Calculated properties

crystal; symmetry; theory; V/N [Å^3/atom]
Nb5PS4; P-6m2; DFT (r2SCAN); 15.7